Simulation summary

Within r²SCAN, a neutral S vacancy (next to 1 La, 2 Na and 3 Sr) in NaSr2LaS4 (P2/m) (32-atom cell, from the pure elements) is found to have a formation energy of 4.88 eV. A neutral Sc-site vacancy (V_Sc) (site 1 of 2) in tetragonal ordered YSc2.5In0.5N4 (P4/mmm) (32-site supercell, all Δμ = 0 relative to the elemental phases) was studied in GGA-PBEsol (remark: doubtful), where its formation energy equals 8.87 eV. Within SevenNet-0 (machine-learned potential), a neutral Ba-site vacancy (V_Ba) in monoclinic Ba2LuBiO6 (C2/m) (30-site supercell, all Δμ = 0 relative to the elemental phases) is found to have a formation energy of 7.99 eV. Within GGA-PBEsol, a neutral Se-site vacancy (V_Se) (site 7 of 7) in monoclinic ordered Cd0.875Hg0.125Se0.875Te0.125 (Cm) (32-site supercell, all Δμ = 0 relative to the elemental phases) is found to have a formation energy of 2.75 eV. A neutral La-site vacancy (V_La) (site 1 of 2) in tetragonal CaLa3In12 (P4/mmm) (32-site supercell, all Δμ = 0 relative to the elemental phases) was studied in SOGGA11 (remark: doubtful: it includes the strain energy of another functional's geometry), where its formation energy equals 2.45 eV. A neutral interstitial O atom (O_i) in tetragonal PtPd4Ni4 (I4/mmm) (27-site supercell, all Δμ = 0 relative to the elemental phases) was studied in r2SCAN-L (remark: doubtful: it includes the strain energy of another functional's geometry), where its formation energy equals 0.42 eV. A neutral Br-site vacancy (V_Br) (site 1 of 2) in orthorhombic Rb4AuBr3 (Cmmm) (32-site supercell, all Δμ = 0 relative to the elemental phases) was studied in r2SCAN+rVV10, where its formation energy equals 4.51 eV. A neutral Sn vacancy in Mg3Ir2RhSn3 (P-62m) (27-atom cell, from the pure elements) was studied in optB88-vdW (remark: doubtful: it includes the strain energy of another functional's geometry), where its formation energy equals 1.33 eV.